Task: estimate the r2SCAN+rVV10 result for the (100) face of Au2O10Se3 in Cmc21.
Answer: ionization potential (IP) 8.83 eV

Task: estimate the r2SCAN meta-GGA result for Zr5O2N in C2/c.
Answer: specific surface energy of the easiest face in its most favourable termination 1.76 J/m^2 and electron work function for the energetically most favorable surface orientation and termination 2.67 eV

Task: estimate the r2SCAN+U result for Ti2WO6 in P-31m.
Answer: theoretical density 6.49 g/cm³ and energy relative to competing phases 56 meV per atom

Task: estimate the HSE06 hybrid DFT result for BrHg4I7 in P-1.
Answer: theoretical band gap E_g 2.05 eV